DFT results

1. β-Si3N4(0001) (NH2: 6.0 nm⁻², NH: 6.0 nm⁻²), band of the antisymmetric deformation of CH3 bonded to N (mixed with the antisymmetric deformation of CH3 bonded to C; scissor of CH2 bonded to C and N; 5 modes per cell) at the reacting site before the step N-Hf(NH2)(NEtMe)2* + NH3 → N-Hf(NH2)2(NEtMe)* + HNEtMe (earlier: Hf(NEtMe)4 binds at N-H and loses NEtMe as HNEtMe, then NH3 replaces the grafted group's NEtMe with NH2, releasing HNEtMe), lateral cell size 1.5 nm²: r2SCAN+rVV10 (remark: such values missed their lab check in r2SCAN+rVV10) harmonic wavenumber of the band's lowest mode 1460 cm-1, harmonic wavenumber of the band's highest mode 1495 cm-1